Simulation summary

| Formula | Space group | System | Method | Remark | Result |
|---|---|---|---|---|---|
| diamond cubic silicon | Fd-3m, cubic | nearest-neighbor H(i)–Au(Si) pair, charge -1, spin 1/2, about C1 symmetry, nucleus: Si with 4 Si at 2.36 to 2.37 Å, 7.72 Å from the atom with the most spin | r2SCAN on HSE06 geometries | the isotropic part lacks core polarization | ²⁹Si isotropic hyperfine coupling constant -28.5 MHz; axial component b of the ²⁹Si hyperfine tensor (A∥ = a + 2b) -4.16 MHz |
| amorphous In-Ga-Zn oxide (In:Ga:Zn = 2:1:3) | - | O atom (bonded to 1 In, 1 Ga and 1 Zn; to 1 Ga and 2 Zn without the defect; 2.57 Å from the defect) at an O vacancy (charge +2; the missing O was bonded to 2 In, 1 Ga and 1 Zn; nearest metals In at 2.2 Å, Ga at 2.3 Å, In at 2.3 Å, Zn at 2.9 Å and Zn at 3.4 Å) | r²SCAN | not checked against measurements; a learned potential made the glass; includes a lasting rearrangement of the glass; without the cell's charged background, about 0.2 eV higher per unit of positive charge; with the core hole its sign may differ | initial-state chemical shift of the O 1s binding energy from its mean in the defect-free film 0.04 eV; initial-state O 1s core-level binding energy shift relative to the same atom in the defect-free structure -0.14 eV |